Simulation summary

formula & space group & theory & result \\
\hline
Sc-Pd-Al compound ScPd2Al & P6_3/mmc & r²SCAN & mass density 6.97 g/cm^3; decomposition energy (negative if stable) 40 meV atom⁻¹; cohesive energy 4.88 eV per atom; total density of states (TDOS) at E_F 0.67 per eV per atom \\
Nd2CuAlO6 (neodymium copper aluminum oxide) & P2_1/c & r²SCAN & enthalpy of formation -2.9 eV per atom \\